First-principles data

r²SCAN run on NaAg2TlSe2 (space group P-3m1, no. 164), (11-20) facet, slab thickness = 4.5 Å finished: E_vac − E_VBM = 4.4 eV
BEEF-vdW run on Ge3SeTe2 (space group P3m1, no. 156), (11-20) facet, slab thickness = 10.2 Å finished: E_vac − E_VBM = 5.1 eV